## GaN, vacancy-Y pair (V_Ga–Y_Ga), in the lowest-energy configuration along its migration path
PBEsol results
remark: a rival form or path lies close; not checked against measurements
relaxation volume ΔV_rel of the -3 charge state, Fermi energy at the valence band edge: 10.9 Å³
Ω_rel for q = -3 with EF at the conduction-band minimum: -5.9 Å³

## monoclinic HfO2 (P21/c), N on O's site next to a vacancy of O, charge -1, on the O site with 4 Hf at 2.14 to 2.25 Å, atom: N with 4 Hf at 2.08 to 2.19 Å and 2 O at 2.56 to 2.68 Å, part of the defect
r²SCAN ΔSCF results
remark: such values missed their lab check
N 1s core-level binding energy shift relative to substitutional N on the O site in charge state -1: 0.06 eV
initial-state term of ΔEB(N 1s) (reference: N on the O site, defect charge -1): 0.14 eV
final-state relaxation contribution to the N 1s BE shift (reference: N on the O sublattice at charge -1): -0.08 eV

## t-phase Hf₀.₅Zr₀.₅O₂ (P42/nmc) with 3.12% Ba (cation-site basis) and 1.56% compensating O vacancies (O-site basis), coherent with the (111) plane of the polar phase at 0% biaxial strain, in its own most stable orientation, one SQS supercell (Zr₁₆Hf₁₅BaO₆₃)
r²SCAN+rVV10 results
remark: not checked against measurements; the tetragonal cell is distorted, and is tetragonal only on average
shortest edge length of the pseudo-cubic unit cell: 5.107 Å
middle pseudocubic lattice parameter: 5.134 Å
pseudocubic long-axis length: 5.154 Å

## the gas-phase dissociative ionization e⁻ + YI2(OH) → YI2⁺ + OH + 2 e⁻
PBE0-D3(BJ)//ωB97X-D3(BJ) results
remark: not checked against measurements
minimum energy thermochemically required for the reaction at 0 K: 11.89 eV

## CH₃Cl* → CH₃* + Cl* on the Al-terminated θ-CuAl₂(001) surface
harmonic transition-state theory on rev-vdW-DF2 results
remark: this method missed its lab check on barriers
log10 kf(200 °C) in s⁻¹: 8.9
log10 kf(300 °C) in s⁻¹: 9.7
log10 kf(400 °C) in s⁻¹: 10.2
log10 kb (s⁻¹ per site, unit coverages) at 300 °C: -7.7
log10 of the reactive sticking probability at 300 °C: -2.2

## polar orthorhombic ZrO₂ (space group 29) with a cation-site Ti fraction of 6.25%, (001) epitaxial film, -2% biaxial strain, alloy modeled by one Zr₃₀Ti₂O₆₄ SQS
r²SCAN+rVV10 results
V per cation: 32.69 Å³
average polar anion displacement relative to the fluorite structure: 0.305 Å
mean in-plane stress (tensile positive): -9.4 GPa

## the gas-phase dissociative ionization e⁻ + MoCpH(CO)2 → MoCp(CO)2 + H⁺ + 2 e⁻
PBE0-D3(BJ)//ωB97X-D3(BJ) results
remark: not checked against measurements; a ground state's spin is unsure
minimum energy thermochemically required for the reaction at 0 K: 16.26 eV

## substrate-free ZrO₂ film 6 cation layers thick, cut parallel to the (100) plane of the monoclinic P21/c crystal, H₂O adsorbed on both faces, 2 per 28 Å² on each
r²SCAN+rVV10 results
remark: not checked against measurements; sensitive to the arrangement of H; the k-mesh can miss a band edge
electron affinity measured from the bulk EC to the mean of the two surface vacuum levels: 2.64 eV